Calculated properties

DFT (PBEsol) run on Pt4RhTa5 (P4/mmm, #123), (101) surface, 11.1-Å-thick slab finished: density of states within about 0.2 eV of the Fermi level = 0.957 states/eV per atom
r2SCAN+SOC run on Ti3TaIn2 (P4/mmm) finished: density of states within about 0.2 eV of the Fermi level = 0.626 states/eV per atom
r2SCAN meta-GGA run on Po (Pm-3m, #221), (001) surface, 9.9-Å-thick slab finished: density of states within about 0.2 eV of the Fermi level = 0.613 states/eV per atom
r2SCAN meta-GGA run on NiCo2Ta, film with its surfaces parallel to the (0001) planes, about 12 Å thick, orientation given in the ordered crystal's axes, with ruthenium in place of the outermost cobalt finished: density of states within about 0.2 eV of the Fermi level = 1.025 states/eV per atom
HSE06 hybrid DFT run on Sn2IrEu (Cmcm, #63) finished: density of states within about 0.2 eV of the Fermi level = 0.312 states/eV per atom, spin polarisation near the Fermi level = -1.19 %, largest spin moment on one atom = 6.932 μB
DFT (PBEsol) run on PtCo, film with its surfaces parallel to the (001) planes, thickness of about 7 Å, with substitution of the outermost Pt by Ni finished: density of states within about 0.2 eV of the Fermi level = 1.667 states/eV per atom, spin polarisation near the Fermi level = -77.96 %, largest spin moment on one atom = 1.764 μB
r2SCAN+rVV10 run on FeMnB3 (Cmcm, #63) finished: density of states within about 0.2 eV of the Fermi level = 0.424 states/eV per atom, spin polarisation near the Fermi level = -31.03 %, largest spin moment on one atom = 2.204 μB
HSE06 hybrid DFT run on CuIr2Sc3 (P4/mmm, #123), (110) surface, 8.9-Å-thick slab finished: density of states within about 0.2 eV of the Fermi level = 0.557 states/eV per atom
HSE06 hybrid DFT run on TaTi2C3 (P-3m1) finished: density of states within about 0.2 eV of the Fermi level = 0.198 states/eV per atom
mBEEF run on CoNb (Pnma, #62), (010) surface, 4.0-Å-thick slab finished: density of states within about 0.2 eV of the Fermi level = 0.994 states/eV per atom
PBEsol+SOC run on RuU2C2 (I4/mmm, #139) finished: density of states within about 0.2 eV of the Fermi level = 1.953 states/eV per atom, largest spin moment on one atom = 0.077 μB, largest orbital moment on one atom, in size = 0.072 μB
mBEEF run on TaMoN2 (P-3m1), (11-20) surface, 8.6 Å film finished: density of states within about 0.2 eV of the Fermi level = 0.450 states/eV per atom
DFT (PBEsol) run on Zn2AgAu2Sr (P-3m1, #164), (11-20) surface, 6.7-Å-thick slab (remark: doubtful) finished: density of states within about 0.2 eV of the Fermi level = 0.290 states/eV per atom
DFT (PBEsol) run on MgGeSb2 (P3m1, #156), (11-20) surface, 6.6-Å-thick slab finished: density of states within about 0.2 eV of the Fermi level = 0.743 states/eV per atom
DFT (PBEsol) run on SnNb2 (I4/mmm, #139), (001) surface, 4.5-Å-thick slab finished: density of states within about 0.2 eV of the Fermi level = 1.254 states/eV per atom
HSE06 hybrid DFT run on Zr2PtSi2 (P4/mbm), (100) surface, 12.7 Å film finished: density of states within about 0.2 eV of the Fermi level = 0.342 states/eV per atom
r2SCAN meta-GGA run on Mg2IrZn2 (C2/c), (001) surface, 6.6 Å film (remark: doubtful) finished: density of states within about 0.2 eV of the Fermi level = 0.291 states/eV per atom
r2SCAN+rVV10 run on PdFeSb4 (P21/c, #14), (001) surface, 12.8-Å-thick slab finished: density of states within about 0.2 eV of the Fermi level = 0.470 states/eV per atom
r2SCAN+D3(BJ)-ATM run on Sc2Se (Pnma), (100) surface, 10.8 Å film finished: density of states within about 0.2 eV of the Fermi level = 0.940 states/eV per atom
rVV10 run on Zn3AuPt2Y3, film with its surfaces parallel to the (10-10) planes, thickness of about 13 Å, with substitution of the outermost Y by La finished: density of states within about 0.2 eV of the Fermi level = 0.734 states/eV per atom
r2SCAN meta-GGA run on Pt3Mg (Pm-3m, #221), (311) surface, 10.6-Å-thick slab finished: density of states within about 0.2 eV of the Fermi level = 0.762 states/eV per atom
DFT (PBEsol) run on SrTaIr2Al (I-4m2), (100) surface, 6.3 Å film finished: density of states within about 0.2 eV of the Fermi level = 0.644 states/eV per atom
HSE06 hybrid DFT run on Pd3AsSe (C2/m), (001) surface, 19.2 Å film finished: density of states within about 0.2 eV of the Fermi level = 0.464 states/eV per atom
vdW-DF3-opt2 run on Ti2RuAl3 (P63/mmc), (10-10) surface, 8.8 Å film finished: density of states within about 0.2 eV of the Fermi level = 1.101 states/eV per atom